## FeSn4 (space group I4/mmm)
r²SCAN results
transverse acoustic velocity vT in polycrystalline form: 2.558 km/s
elastic-constant Debye temperature TD: 297.4 K

## Ni3Pd3In2Sn4 (space group Imm2)
PET-OMat-S (machine-learned potential) results
transverse acoustic velocity vT in polycrystalline form: 2.112 km/s
elastic-constant Debye temperature TD: 263.2 K